Calculated properties

rev-vdW-DF2 run on hydroxylated α-cristobalite SiO2(101) (single silanols, 4.9 OH/nm²), band of the rock of CH3 bonded to N (mixed with the antisymmetric N-C stretch of CH3 bonded to N; bend of OH bonded to Si; the 2nd highest in wavenumber of 3 such; 10 modes per cell) at the reacting site after the step O-SiMe3* + Sn(NMe2)4 → O-Sn(NMe2)3* + SiMe3(NMe2) (earlier: SiMe3(NMe2) binds at O-H and loses NMe2 as HNMe2), 1.6 nm² cell (remark: not checked against measurements; the product may have lower forms) finished: integrated IR absorption intensity per cell, polarised along the surface normal = 40 km/mol